Relaxed structures from a DFT study of Cu on Ga's site in Ga3AlP4 (P-43m)

They can include metastable forms and reference structures, such as a clean host or a free molecule. Learned potentials proposed many of the starting structures, and made any amorphous part.

A periodic cell (Al6CuGa17P24, charge -2), relaxed in r2SCAN:
48
Lattice="-5.4595 -5.4595 5.4595 -5.4595 5.4595 5.4595 -5.4595 0 -10.9189" pbc="T T T"
P -6.819 -1.357 -9.552
Ga -8.155 0.019 -8.132
P -6.767 1.407 -6.871
P -9.555 -1.37 -6.813
Al -5.505 0.02 -5.483
Ga -8.154 2.676 -5.491
Ga -8.221 -2.783 -5.428
Al -10.944 -0.03 -5.423
P -6.832 -1.368 -4.096
P -9.55 1.359 -4.091
P -9.607 -4.051 -4.047
P -12.223 -1.413 -4.05
Ga -13.607 -0.04 -2.77
Cu -10.916 -2.735 -2.731
Ga -5.474 -2.726 -2.731
Ga -8.226 -0.04 -2.691
Ga -2.727 0.016 -2.729
Ga -10.917 2.716 -2.729
P -6.838 -4.094 -1.37
P -15 -1.366 -1.362
P -9.61 -1.411 -1.41
P -4.096 -1.359 -1.363
P -12.284 1.358 -1.368
P -6.821 1.367 -1.367
P -9.556 4.103 -1.365
Ga -8.223 -2.682 -0.038
Al -16.329 0.02 0.026
Al -10.889 -0.03 -0.035
Al -5.454 0.016 0.011
Ga -8.194 2.735 -0.006
P -9.552 -4.094 1.352
P -12.279 -1.371 1.353
P -6.821 -1.362 1.366
P -9.561 1.368 1.364
P -4.077 1.365 1.371
P -6.819 4.1 1.364
Ga -10.918 -2.726 2.718
Ga -5.456 -2.727 2.74
Ga -13.679 0.02 2.672
Ga -8.188 0.01 2.73
Ga -5.44 2.735 2.732
P -6.821 -4.094 4.108
P -9.555 -1.362 4.095
P -6.811 1.368 4.095
Ga -8.151 -2.682 5.497
Al -10.922 0.016 5.45
Ga -8.18 2.734 5.465
P -9.552 1.367 6.826

A periodic cell (Al6CuGa17P24), relaxed in r2SCAN:
48
Lattice="-5.4595 -5.4595 5.4595 -5.4595 5.4595 5.4595 -5.4595 0 -10.9189" pbc="T T T"
P -6.808 -1.323 -9.54
Ga -8.159 0.085 -8.189
P -9.504 -1.345 -6.832
P -6.837 1.518 -6.816
P -9.584 4.11 -6.786
Ga -8.124 -2.741 -5.512
Al -5.451 0.081 -5.489
Al -10.919 -5.377 -5.433
Al -10.924 -0.076 -5.431
Ga -8.25 2.727 -5.409
P -9.537 -3.947 -4.099
P -6.795 -1.349 -4.135
P -9.586 1.322 -4.064
Cu -10.914 -2.749 -2.731
Ga -13.624 -0.08 -2.733
Ga -8.213 -0.082 -2.732
Ga -2.727 -0.007 -2.73
Ga -10.917 2.739 -2.729
Ga -5.497 2.728 -2.738
P -6.797 -4.078 -1.354
P -9.552 -1.507 -1.356
P -4.081 -1.373 -1.356
P -12.249 1.321 -1.397
P -6.855 1.337 -1.378
P -9.563 4.137 -1.381
Ga -8.146 -2.733 0.043
Al -10.912 -0.073 -0.025
Al -5.465 -0.002 -0.003
Ga -8.205 2.735 -0.025
P -9.551 1.339 1.336
P -9.547 -4.081 1.382
P -6.795 -1.366 1.385
P -12.328 -1.347 1.377
P -4.116 1.378 1.354
P -6.833 4.084 1.36
Ga -5.416 -2.728 2.736
Ga -8.188 -0.006 2.73
Ga -13.666 0.085 2.727
Ga -10.897 2.733 2.712
Ga -5.476 2.728 2.748
P -6.826 -4.078 4.077
P -9.582 -1.366 4.076
P -6.822 1.337 4.125
Ga -8.228 -2.734 5.416
Al -10.912 0 5.464
Ga -8.169 2.736 5.483
P -6.83 -1.509 6.825
P -9.521 1.34 6.837

A periodic cell (Al6CuGa17P24, charge +2), relaxed in r2SCAN:
48
Lattice="-5.4595 -5.4595 5.4595 -5.4595 5.4595 5.4595 -5.4595 0 -10.9189" pbc="T T T"
P -6.811 -1.321 -9.542
P -9.523 -1.351 -6.834
P -6.86 1.513 -6.812
P -9.571 4.112 -6.787
Ga -8.125 -2.73 -5.526
Al -5.442 0.06 -5.479
Al -10.93 -5.401 -5.444
Al -10.892 -0.051 -5.434
Ga -8.246 2.742 -5.398
P -9.515 -3.952 -4.102
P -6.81 -1.349 -4.136
P -9.581 1.355 -4.067
P -12.252 -1.461 -4.046
Ga -8.205 -0.056 -2.761
Cu -10.911 -2.866 -2.735
Ga -13.631 -0.055 -2.707
Ga -2.728 -0.014 -2.73
Ga -10.917 2.747 -2.728
Ga -5.478 2.719 -2.721
P -6.797 -4.073 -1.36
P -9.593 -1.456 -1.402
P -4.087 -1.369 -1.36
P -6.859 1.343 -1.38
P -12.253 1.351 -1.396
P -9.56 4.139 -1.377
Ga -8.173 -2.765 0.017
Al -10.942 -0.048 -0.02
Al -5.465 -0.005 -0.009
Ga -8.196 2.726 -0.013
P -9.55 1.344 1.341
P -9.551 -4.08 1.382
P -12.308 -1.351 1.383
P -6.823 -1.36 1.36
P -4.117 1.379 1.359
P -6.827 4.088 1.367
Ga -5.432 -2.733 2.719
Ga -13.645 0.049 2.748
Ga -8.188 -0.01 2.73
Ga -2.718 0.052 2.712
Ga -10.903 2.736 2.706
Ga -5.468 2.73 2.752
P -6.82 -4.075 4.078
P -9.556 -1.36 4.099
P -6.821 1.341 4.125
Ga -8.203 -2.764 5.441
Al -10.913 -0.005 5.472
Ga -8.177 2.728 5.472
P -9.52 1.348 6.836

A periodic cell (Al6CuGa17P24, charge +2, atomic moments summing to 1.2 μB), relaxed in r2SCAN with forces of up to 0.16 eV/Å left:
48
Lattice="-5.4595 -5.4595 5.4595 -5.4595 5.4595 5.4595 -5.4595 0 -10.9189" pbc="T T T"
P -6.822 -1.347 -9.545
P -9.535 -1.355 -6.835
P -6.824 1.461 -6.832
P -9.574 4.112 -6.796
Ga -8.149 -2.706 -5.494
Al -10.908 -0.032 -5.455
Al -5.414 0.046 -5.479
Ga -8.222 2.757 -5.427
P -9.545 -3.996 -4.058
P -12.284 -1.451 -4.065
P -6.805 -1.349 -4.123
P -9.574 1.346 -4.084
Ga -8.192 -0.029 -2.763
Cu -10.923 -2.734 -2.735
Ga -13.649 -0.022 -2.708
Ga -2.724 -0.016 -2.73
Ga -10.917 2.744 -2.728
Ga -5.471 2.718 -2.723
P -9.565 -1.466 -1.381
P -4.084 -1.366 -1.362
P -12.268 1.349 -1.377
P -6.847 1.342 -1.37
P -9.548 4.108 -1.371
Ga -8.155 -2.761 0.027
Al -10.937 -0.036 -0.01
Al -5.462 -0.01 -0.007
Ga -8.188 2.721 -0.005
P -9.543 1.34 1.342
P -9.546 -4.083 1.382
P -12.302 -1.359 1.382
P -6.816 -1.364 1.366
P -4.114 1.378 1.36
P -6.827 4.085 1.366
Ga -5.438 -2.737 2.719
Ga -8.189 -0.015 2.728
Ga -2.711 0.048 2.702
Ga -10.892 2.727 2.714
Ga -5.475 2.727 2.746
Ga -13.647 0.039 2.758
P -6.823 -4.078 4.083
P -9.566 -1.361 4.09
P -6.829 1.343 4.11
P -12.254 1.378 4.098
Ga -8.217 -2.751 5.426
Al -5.489 -5.41 5.481
Al -10.914 -0.01 5.47
Ga -8.184 2.723 5.459
P -9.533 1.352 6.826

A periodic cell (Al6CuGa17P24, charge +4), relaxed in r2SCAN with forces of up to 0.12 eV/Å left:
48
Lattice="-5.4595 -5.4595 5.4595 -5.4595 5.4595 5.4595 -5.4595 0 -10.9189" pbc="T T T"
P -6.926 1.322 -6.86
P -9.604 4.112 -6.736
Al -10.805 0.009 -5.453
Al -5.459 0.029 -5.481
Ga -8.198 -2.596 -5.437
Ga -8.194 2.734 -5.428
P -10.157 -3.514 -4.326
P -11.698 -1.951 -4.286
P -6.826 -1.317 -4.068
P -9.536 1.369 -4.051
Ga -2.783 -0.061 -2.789
Ga -8.115 0.09 -2.705
Ga -10.935 2.738 -2.748
Ga -13.948 0.293 -2.426
Cu -10.928 -2.693 -2.214
P -4.097 -1.381 -1.375
P -9.494 -1.275 -1.384
P -6.775 1.411 -1.356
P -12.285 1.419 -1.291
P -9.591 4.061 -1.34
Ga -8.196 -2.76 -0.015
Al -10.906 0.033 0.028
Al -5.458 -0.003 -0.026
Al -0.161 0.003 -0.003
Ga -8.169 2.699 0.023
P -9.557 -4.084 1.337
P -12.231 -1.391 1.344
P -6.845 -1.339 1.325
P -9.518 1.351 1.389
P -4.123 1.366 1.376
P -6.823 4.081 1.36
Ga -5.519 -2.751 2.665
Ga -2.754 -0.019 2.664
Ga -10.889 2.735 2.696
Ga -5.489 2.728 2.743
Ga -10.842 -2.733 2.767
Ga -8.153 -0.008 2.756
Ga -13.387 -0.281 3.001
P -6.883 -4.131 3.973
P -4.134 -1.375 4.002
P -9.483 -1.362 4.14
P -6.791 1.325 4.144
P -12.248 1.387 4.093
Ga -8.192 -2.836 5.447
Ga -8.175 2.726 5.417
Al -10.908 -0.04 5.467
P -9.556 1.38 6.775
P -6.865 4.063 6.83

A periodic cell (Al6CuGa17P24, charge +4, atomic moments summing to 1.2 μB), relaxed in r2SCAN with forces of up to 0.11 eV/Å left:
48
Lattice="-5.4595 -5.4595 5.4595 -5.4595 5.4595 5.4595 -5.4595 0 -10.9189" pbc="T T T"
P -6.885 1.411 -6.786
P -9.595 4.087 -6.746
Ga -8.16 -2.577 -5.497
Al -10.786 0.041 -5.49
Al -5.461 0.041 -5.445
Ga -8.209 2.745 -5.378
P -10.112 -3.524 -4.446
P -11.652 -1.997 -4.442
P -6.825 -1.33 -4.069
P -4.106 1.374 -4.087
P -9.548 1.359 -4.031
Ga -2.79 -0.077 -2.788
Ga -8.166 0.014 -2.697
Ga -10.935 2.739 -2.737
Ga -5.425 2.706 -2.678
Cu -10.894 -2.728 -2.409
Ga -13.943 0.285 -2.419
P -4.104 -1.378 -1.357
P -6.794 -4.065 -1.333
P -9.54 -1.34 -1.31
P -12.271 1.4 -1.298
P -6.822 1.369 -1.345
P -9.608 4.073 -1.325
Ga -8.187 -2.761 0.045
Al -5.46 -0.001 -0.007
Al -0.153 -0.029 -0.035
Ga -8.186 2.697 0.026
Al -10.919 0.013 0.06
P -12.259 -1.381 1.387
P -1.397 -1.371 1.39
P -6.839 -1.335 1.351
P -9.533 1.353 1.396
P -4.114 1.385 1.364
P -6.828 4.072 1.358
Ga -5.491 -2.728 2.673
Ga -2.695 0.079 2.672
Ga -10.9 2.726 2.717
Ga -5.489 2.729 2.738
Ga -8.166 -0.003 2.759
Ga -13.401 -0.261 3.034
P -6.868 -4.14 3.96
P -4.084 -1.323 3.973
P -9.514 -1.36 4.128
P -6.804 1.341 4.142
Ga -8.217 -2.843 5.394
Ga -8.176 2.736 5.442
Al -10.91 -0.036 5.483
P -9.551 1.376 6.79

A periodic cell (Al6CuGa17P24, charge -1, atomic moments summing to 0.6 μB), relaxed in r2SCAN with forces of up to 0.12 eV/Å left:
48
Lattice="-5.4595 -5.4595 5.4595 -5.4595 5.4595 5.4595 -5.4595 0 -10.9189" pbc="T T T"
P -6.813 -1.337 -9.543
Ga -8.159 0.056 -8.16
P -9.525 -1.36 -6.823
P -6.804 1.464 -6.836
P -9.566 4.102 -6.806
Ga -8.167 -2.763 -5.471
Al -5.474 0.051 -5.486
Al -10.895 -5.407 -5.434
Al -10.933 -0.055 -5.429
Ga -8.207 2.704 -5.449
P -9.567 -4.002 -4.077
P -12.264 -1.454 -4.076
P -6.811 -1.357 -4.117
P -9.569 1.34 -4.079
Ga -13.618 -0.057 -2.753
Cu -10.914 -2.745 -2.735
Ga -8.22 -0.06 -2.713
Ga -2.727 0.001 -2.729
Ga -10.917 2.727 -2.729
Ga -5.476 2.728 -2.739
P -6.819 -4.087 -1.363
P -9.577 -1.454 -1.374
P -4.092 -1.367 -1.361
P -12.265 1.339 -1.384
P -6.838 1.35 -1.372
P -9.558 4.12 -1.376
Ga -8.182 -2.709 0.006
Al -10.905 -0.052 -0.026
Al -5.459 0.007 0.006
Ga -8.197 2.737 -0.016
P -9.554 1.354 1.347
P -9.547 -4.089 1.369
P -12.305 -1.363 1.367
P -6.808 -1.364 1.377
P -4.095 1.374 1.361
P -6.823 4.091 1.363
Ga -5.435 -2.727 2.739
Ga -8.189 0.003 2.73
Ga -13.67 0.052 2.697
Ga -10.916 2.729 2.717
Ga -5.46 2.726 2.743
P -6.824 -4.086 4.091
P -9.569 -1.364 4.085
P -6.82 1.351 4.115
Ga -8.19 -2.706 5.453
Al -10.917 0.009 5.457
Ga -8.176 2.739 5.475
P -9.537 1.355 6.831

A periodic cell (Al6CuGa17P24, charge +1, atomic moments summing to 0.6 μB), relaxed in r2SCAN with forces of up to 0.11 eV/Å left:
48
Lattice="-5.4595 -5.4595 5.4595 -5.4595 5.4595 5.4595 -5.4595 0 -10.9189" pbc="T T T"
P -6.811 -1.323 -9.541
P -9.519 -1.352 -6.836
P -6.858 1.506 -6.811
P -9.577 4.113 -6.787
Ga -8.125 -2.733 -5.52
Al -5.443 0.07 -5.484
Al -10.927 -5.39 -5.438
Al -10.9 -0.055 -5.434
Ga -8.247 2.74 -5.403
P -9.517 -3.96 -4.1
P -12.262 -1.471 -4.058
P -6.803 -1.35 -4.136
P -9.583 1.345 -4.066
Ga -8.206 -0.059 -2.754
Cu -10.912 -2.835 -2.733
Ga -13.631 -0.056 -2.714
Ga -2.727 -0.01 -2.73
Ga -10.916 2.75 -2.729
Ga -5.481 2.723 -2.722
P -6.795 -4.078 -1.359
P -9.582 -1.469 -1.39
P -4.084 -1.371 -1.359
P -12.251 1.344 -1.398
P -6.858 1.339 -1.377
P -9.56 4.136 -1.378
Ga -8.168 -2.755 0.019
Al -10.935 -0.052 -0.022
Al -5.466 -0.004 -0.009
Ga -8.2 2.732 -0.017
P -9.549 1.339 1.338
P -9.551 -4.081 1.382
P -12.311 -1.353 1.382
P -6.819 -1.364 1.363
P -4.12 1.377 1.357
P -6.829 4.085 1.364
Ga -5.431 -2.73 2.72
Ga -8.189 -0.009 2.731
Ga -13.65 0.059 2.742
Ga -2.715 0.065 2.716
Ga -10.899 2.735 2.708
Ga -5.473 2.73 2.752
P -6.821 -4.078 4.079
P -9.561 -1.365 4.099
P -6.822 1.336 4.125
Ga -8.206 -2.754 5.44
Al -10.913 -0.002 5.471
Ga -8.173 2.733 5.475
P -9.52 1.345 6.835

A periodic cell (Al6CuGa17P24, charge +1, atomic moments summing to 1.8 μB), relaxed in r2SCAN with forces of up to 0.12 eV/Å left:
48
Lattice="-5.4595 -5.4595 5.4595 -5.4595 5.4595 5.4595 -5.4595 0 -10.9189" pbc="T T T"
P -6.807 1.403 -6.858
Ga -8.188 -2.716 -5.46
Al -5.435 0.022 -5.475
Ga -8.186 2.742 -5.461
Al -10.901 -0.01 -5.449
P -9.574 -4.049 -4.054
P -12.259 -1.404 -4.058
P -6.816 -1.354 -4.11
P -9.549 1.364 -4.095
Cu -10.919 -2.729 -2.726
Ga -13.647 -0.008 -2.713
Ga -8.185 -0.006 -2.748
Ga -2.728 -0.007 -2.731
Ga -10.916 2.735 -2.729
Ga -5.457 2.725 -2.723
P -9.574 -1.403 -1.4
P -4.091 -1.366 -1.366
P -12.285 1.366 -1.363
P -6.83 1.358 -1.367
P -9.549 4.094 -1.363
P -15.02 -1.353 -1.347
Ga -8.185 -2.745 -0.003
Al -10.932 -0.01 -0.01
Al -5.459 -0.002 -0.005
Ga -8.184 2.723 0.002
P -9.549 -4.088 1.37
P -12.286 -1.36 1.371
P -6.824 -1.362 1.358
P -9.546 1.35 1.354
P -4.102 1.37 1.367
P -6.822 4.091 1.367
Ga -5.455 -2.736 2.722
Ga -13.655 0.012 2.748
Ga -8.186 -0.009 2.729
Ga -2.717 0.011 2.711
Ga -10.91 2.727 2.717
Ga -5.465 2.728 2.741
P -6.825 -4.088 4.09
P -9.55 -1.361 4.101
P -4.09 -1.361 4.091
P -6.825 1.35 4.106
P -12.27 1.37 4.093
Al -5.481 -5.437 5.477
Ga -8.188 -2.744 5.461
Al -10.917 -0.003 5.465
Ga -8.19 2.722 5.455
P -9.543 1.357 6.824
P -6.826 4.092 6.824

A periodic cell (Al6CuGa17P24, charge +3, atomic moments summing to 0.6 μB), relaxed in r2SCAN with forces of up to 0.11 eV/Å left:
48
Lattice="-5.4595 -5.4595 5.4595 -5.4595 5.4595 5.4595 -5.4595 0 -10.9189" pbc="T T T"
P -6.813 -1.338 -9.541
P -9.527 -1.35 -6.828
P -6.829 1.476 -6.838
Ga -8.141 -2.703 -5.494
Al -5.411 0.051 -5.476
Al -10.89 -0.034 -5.443
Ga -8.22 2.758 -5.421
P -9.539 -3.982 -4.059
P -6.803 -1.341 -4.121
P -9.565 1.356 -4.077
P -12.269 -1.449 -4.044
Ga -8.179 -0.022 -2.757
Cu -10.906 -2.755 -2.724
Ga -13.643 -0.022 -2.696
Ga -2.721 -0.015 -2.727
Ga -10.911 2.743 -2.724
Ga -5.465 2.719 -2.718
P -6.786 -4.071 -1.361
P -9.566 -1.447 -1.39
P -4.077 -1.361 -1.358
P -12.261 1.36 -1.371
P -6.842 1.355 -1.366
P -9.547 4.122 -1.37
P -15.025 -1.342 -1.329
Ga -8.146 -2.765 0.029
Al -10.936 -0.032 -0.004
Al -5.455 -0.008 -0.005
Ga -8.183 2.723 0.003
P -9.54 -4.073 1.385
P -12.296 -1.354 1.385
P -6.812 -1.353 1.369
P -9.537 1.348 1.351
P -4.11 1.384 1.367
P -6.82 4.093 1.373
Ga -5.431 -2.734 2.72
Ga -8.184 -0.016 2.733
Ga -2.712 0.039 2.699
Ga -10.891 2.736 2.71
Ga -13.636 0.036 2.767
Ga -5.467 2.729 2.754
P -6.816 -4.069 4.084
P -9.555 -1.356 4.098
P -6.821 1.346 4.119
Ga -8.209 -2.762 5.435
Al -5.486 -5.409 5.48
Al -10.908 -0.008 5.476
Ga -8.178 2.721 5.462
P -9.523 1.357 6.832

A periodic cell (Al12CuGa35P48, charge -2), relaxed in r2SCAN:
96
Lattice="5.4595 10.9189 5.4595 5.4595 5.4595 -10.9189 -5.4595 10.9189 -5.4595" pbc="T T T"
P 1.314 17.785 -14.974
Ga 2.73 10.918 -13.638
Ga 0.002 13.658 -13.648
P 1.362 15.03 -12.291
P 4.078 17.739 -12.285
Al -0.048 16.4 -10.952
Ga 2.689 19.153 -10.961
Ga 2.771 8.231 -10.876
Al 0.009 10.913 -10.919
Al 5.418 10.872 -10.885
Ga -2.729 13.647 -10.916
Ga 2.715 13.647 -10.934
Al 5.442 16.375 -10.931
Al 5.452 21.833 -10.915
P 1.365 12.283 -9.557
P 6.818 12.264 -9.555
P 4.088 15.007 -9.556
P 1.357 17.741 -9.578
P 6.813 17.731 -9.556
P 4.092 20.465 -9.554
P 4.15 9.5 -9.501
P -1.365 15.008 -9.548
Ga 0.02 8.177 -8.189
Cu 5.46 8.175 -8.19
Ga -2.719 10.916 -8.183
Ga 2.765 10.876 -8.238
Ga -0.003 13.634 -8.197
Ga 5.457 13.63 -8.19
Ga 2.717 16.383 -8.203
Ga 8.198 16.384 -8.177
Ga 5.46 19.114 -8.188
Ga 2.731 21.839 -8.195
Ga 2.767 5.488 -8.133
Ga 8.154 10.879 -8.142
P 4.145 6.864 -6.866
P 6.769 9.504 -6.88
P 1.382 9.543 -6.827
P -1.35 12.277 -6.822
P 4.096 12.263 -6.826
P 1.364 15.007 -6.83
P 6.825 15.007 -6.827
P 4.102 17.73 -6.827
P 9.559 17.735 -6.802
P 1.363 20.466 -6.829
P 6.825 20.464 -6.824
P 4.099 23.197 -6.822
Ga 2.763 8.129 -5.494
Ga -2.726 8.188 -5.458
Al 0.009 10.893 -5.473
Al 5.5 10.874 -5.495
Ga 2.735 13.631 -5.47
Al -0.012 16.354 -5.456
Ga 2.734 19.098 -5.464
Al 0.003 5.449 -5.449
Al -5.411 10.94 -5.425
Ga -2.763 13.589 -5.427
Ga 8.203 13.652 -5.446
Al 5.475 16.376 -5.449
P 1.359 6.819 -4.089
P -1.358 9.548 -4.094
P 4.093 9.546 -4.11
P 1.36 12.275 -4.1
P 6.816 12.28 -4.103
P -1.382 15.006 -4.095
P 4.094 15.006 -4.097
P 9.556 15.028 -4.089
P 1.356 17.736 -4.105
P 6.841 17.734 -4.095
P 4.097 20.464 -4.097
Ga -2.766 10.95 -2.784
Ga -0.001 2.718 -2.712
Ga 2.717 5.443 -2.725
Ga -0.008 8.174 -2.732
Ga 5.455 8.177 -2.745
Ga 2.733 10.901 -2.74
Ga -0.018 13.637 -2.733
Ga 5.466 13.64 -2.727
Ga 2.729 16.375 -2.732
Ga 0.002 19.102 -2.722
P 1.364 4.084 -1.352
P -1.358 6.819 -1.357
P 4.096 6.815 -1.363
P 1.359 9.547 -1.367
P 4.092 12.275 -1.366
P 1.36 15.009 -1.368
P 6.815 15.007 -1.362
P -1.364 17.742 -1.365
P 4.098 17.734 -1.363
P 1.367 20.468 -1.373
Ga 2.718 8.171 0.005
Al 5.459 10.909 0
Ga 2.723 13.639 0.003
P 4.091 9.547 1.364
P 6.821 12.276 1.363
P 4.089 15.004 1.368
P 1.362 17.738 1.363

A periodic cell (Al12CuGa35P48, atomic moments summing to 1.3 μB), relaxed in r2SCAN with forces of up to 0.12 eV/Å left:
96
Lattice="5.4595 10.9189 5.4595 5.4595 5.4595 -10.9189 -5.4595 10.9189 -5.4595" pbc="T T T"
P 1.34 17.79 -14.954
Ga 2.719 16.404 -13.658
Ga -0.002 13.661 -13.65
P 1.369 15.02 -12.286
P 4.084 23.193 -12.283
Al 5.461 5.498 -10.888
Ga 2.733 8.229 -10.916
Al 5.429 10.893 -10.901
Ga 2.728 13.653 -10.922
Al -0.003 16.401 -10.937
Ga 2.728 19.119 -10.922
P 1.361 12.285 -9.555
P 6.816 12.266 -9.553
P -1.369 15.022 -9.559
P 4.099 15.01 -9.551
P 1.367 17.741 -9.554
P 4.096 20.474 -9.552
P 6.818 23.208 -9.556
P 4.114 9.504 -9.527
Ga 2.754 5.5 -8.184
Ga 0.004 8.193 -8.189
Cu 5.442 8.212 -8.21
Ga 2.744 10.902 -8.222
Ga 8.161 10.884 -8.177
Ga 5.461 13.638 -8.188
Ga -0.002 13.658 -8.193
Ga 2.73 16.378 -8.191
Ga 8.194 16.383 -8.182
Ga -0.001 19.103 -8.193
Ga 5.457 19.11 -8.191
Ga 2.726 21.838 -8.193
P 4.146 6.869 -6.851
P 6.803 9.471 -6.851
P 1.371 9.557 -6.83
P -1.369 12.281 -6.823
P 4.099 12.266 -6.831
P 1.368 15.012 -6.822
P 6.822 15.016 -6.827
P 4.097 17.74 -6.823
P 9.552 17.755 -6.816
P 1.361 20.471 -6.827
P 6.813 20.479 -6.836
P 4.094 23.206 -6.83
Ga 2.731 2.734 -5.465
Ga -2.736 8.195 -5.458
Ga 2.745 8.187 -5.479
Al 0 10.917 -5.461
Al 5.467 10.878 -5.49
Ga 2.736 13.639 -5.465
Ga 8.187 13.651 -5.462
Al 0 16.376 -5.454
Al 5.465 16.381 -5.456
Ga 2.731 19.109 -5.461
Al 5.456 21.842 -5.463
Ga -2.746 13.645 -5.441
P 1.364 6.82 -4.101
P -1.367 9.556 -4.096
P 4.093 9.55 -4.097
P 1.366 12.282 -4.1
P 6.82 12.273 -4.114
P -1.367 15.011 -4.093
P 4.094 15.015 -4.098
P 9.549 15.024 -4.096
P 1.363 17.748 -4.093
P 6.828 17.756 -4.101
P 4.092 20.476 -4.094
Ga 0 2.732 -2.725
Ga -2.732 5.465 -2.73
Ga 2.728 5.461 -2.728
Ga 0 8.194 -2.729
Ga 2.733 10.921 -2.733
Ga -0.003 13.643 -2.729
Ga 5.462 13.646 -2.74
Ga 2.729 16.382 -2.727
Ga -0.009 19.11 -2.724
Ga 2.725 21.841 -2.73
P 1.36 4.095 -1.357
P -1.361 6.821 -1.363
P 4.096 6.819 -1.361
P 1.371 9.553 -1.364
P -1.356 12.278 -1.357
P 4.098 12.287 -1.364
P 1.363 15.013 -1.37
P 6.833 15.023 -1.377
P 4.095 17.75 -1.366
P 1.354 20.489 -1.354
Ga 2.726 8.177 0.005
Al 0.006 10.915 0.003
Al 5.461 10.917 -0.001
Ga 2.729 13.652 0
Al -0.001 16.377 0
Al 5.459 16.378 -0.007
P 4.09 9.555 1.364
P 1.367 12.284 1.366
P 6.82 12.289 1.361
P 4.095 15.017 1.363

A periodic cell (Al12CuGa35P48, charge -1, atomic moments summing to 0.7 μB), relaxed in r2SCAN:
96
Lattice="5.4595 10.9189 5.4595 5.4595 5.4595 -10.9189 -5.4595 10.9189 -5.4595" pbc="T T T"
P 1.294 17.74 -14.964
Ga 0.001 13.652 -13.652
P 1.37 15.012 -12.288
P 4.077 17.744 -12.286
P 4.087 23.195 -12.287
Ga 2.762 8.234 -10.898
Al 0.005 10.917 -10.921
Al 5.427 10.894 -10.891
Ga 2.725 13.644 -10.925
Al -0.002 16.393 -10.942
Al 5.446 16.382 -10.927
Ga 2.7 19.147 -10.944
Al 5.452 21.836 -10.919
P 6.816 12.271 -9.55
P -1.366 15.021 -9.558
P 4.091 15.011 -9.555
P 1.364 17.747 -9.562
P 6.818 17.741 -9.557
P 4.093 20.471 -9.554
P 4.132 9.51 -9.512
P 1.362 12.282 -9.548
Ga 2.77 5.486 -8.18
Ga 0.014 8.182 -8.194
Cu 5.479 8.213 -8.206
Ga 2.768 10.901 -8.228
Ga 8.147 10.888 -8.151
Ga -0.01 13.646 -8.191
Ga 5.458 13.642 -8.187
Ga 2.722 16.381 -8.194
Ga 8.192 16.385 -8.181
Ga 5.458 19.115 -8.189
Ga 2.731 21.84 -8.193
P 4.166 6.849 -6.878
P 6.767 9.513 -6.84
P 1.383 9.554 -6.84
P -1.376 12.278 -6.812
P 4.099 12.276 -6.822
P 1.359 15.01 -6.825
P 6.825 15.012 -6.825
P 4.098 17.736 -6.824
P 9.556 17.745 -6.815
P 1.364 20.471 -6.825
P 6.825 20.474 -6.831
P 4.097 23.201 -6.823
Ga 2.732 2.732 -5.462
Al 0.009 5.458 -5.463
Ga -2.728 8.19 -5.462
Ga 2.781 8.179 -5.504
Al -5.437 10.922 -5.451
Al 0.01 10.905 -5.469
Al 5.495 10.906 -5.476
Ga 2.734 13.64 -5.465
Ga 8.195 13.645 -5.456
Al -0.017 16.358 -5.452
Al 5.473 16.381 -5.452
Ga 2.729 19.099 -5.46
Ga -2.778 13.615 -5.416
P 1.386 6.822 -4.111
P -1.36 9.555 -4.099
P 4.104 9.555 -4.103
P 1.362 12.283 -4.097
P 6.821 12.29 -4.093
P -1.392 15.006 -4.083
P 4.098 15.012 -4.097
P 9.555 15.014 -4.102
P 1.355 17.734 -4.099
P 6.843 17.748 -4.101
P 4.096 20.469 -4.097
Ga -2.754 10.936 -2.762
Ga -0.003 2.725 -2.724
Ga 2.724 5.45 -2.723
Ga -2.727 5.464 -2.728
Ga 0.008 8.188 -2.744
Ga 5.457 8.182 -2.732
Ga 2.733 10.911 -2.738
Ga -0.014 13.642 -2.728
Ga 5.47 13.652 -2.727
Ga 2.731 16.375 -2.732
Ga -0.005 19.1 -2.729
Ga 2.73 21.835 -2.732
P 1.353 4.087 -1.35
P -1.351 6.822 -1.366
P 4.09 6.818 -1.357
P 1.361 9.554 -1.366
P 4.095 12.283 -1.368
P 1.361 15.013 -1.368
P 6.835 15.023 -1.369
P 4.097 17.742 -1.367
P 1.363 20.466 -1.377
Ga 2.719 8.181 0.007
Al 5.457 10.913 -0.001
Ga 2.728 13.646 -0.002
P 4.088 9.552 1.365
P 6.821 12.283 1.359
P 4.096 15.015 1.361
P 1.364 17.741 1.358

A periodic cell (Al6CuGa17P24, charge +1, net moment 3 μB), relaxed in HSE06:
48
Lattice="-5.4595 -5.4595 5.4595 -5.4595 5.4595 5.4595 -5.4595 0 -10.9189" pbc="T T T"
P -6.816 1.388 -6.842
Ga -8.185 -2.705 -5.463
Al -10.896 -0.004 -5.453
Al -5.425 0.019 -5.472
Ga -8.188 2.751 -5.457
P -9.566 -4.061 -4.069
P -12.265 -1.391 -4.069
P -6.813 -1.349 -4.114
P -9.549 1.366 -4.097
Ga -8.181 -0.001 -2.755
Cu -10.92 -2.733 -2.725
Ga -13.648 -0.003 -2.706
Ga -2.727 -0.006 -2.731
Ga -10.917 2.736 -2.729
Ga -5.46 2.728 -2.719
P -9.567 -1.39 -1.392
P -4.093 -1.368 -1.369
P -12.285 1.368 -1.36
P -6.829 1.354 -1.363
P -9.548 4.09 -1.362
P -15.021 -1.346 -1.341
Ga -8.183 -2.753 -0.006
Al -10.938 -0.006 -0.008
Al -5.46 -0.008 -0.005
Al -0.032 0.02 0.015
Ga -8.182 2.724 0.003
P -9.551 -4.086 1.373
P -12.286 -1.355 1.371
P -6.829 -1.365 1.355
P -9.547 1.348 1.351
P -4.11 1.365 1.367
P -6.82 4.09 1.37
Ga -5.452 -2.734 2.717
Ga -8.186 -0.007 2.729
Ga -2.722 0.008 2.705
Ga -10.909 2.728 2.714
Ga -5.463 2.73 2.745
Ga -13.653 0.01 2.755
P -6.822 -4.085 4.086
P -9.546 -1.364 4.104
P -4.092 -1.358 4.091
P -6.824 1.348 4.107
P -12.264 1.365 4.092
Ga -8.19 -2.752 5.464
Al -10.916 -0.008 5.465
Ga -8.191 2.723 5.454
P -9.543 1.352 6.82
P -6.827 4.09 6.823
